r2SCAN+rVV10 gives MoGaTe<sub>2</sub> (#65) a magnetic moment of 0.00 μB/atom.
r²SCAN predicts that CoY<sub>4</sub>Si<sub>2</sub> (#5) has a magnetic moment of 0.00 μB/atom.
r²SCAN gives Pd3B2 (C2/m) a magnetic moment of 0.00 μB/atom.
r²SCAN gives Zn<sub>2</sub>VHf (#160) (remark: the magnetic order is undecided) a magnetic moment of 0.15 μB/atom.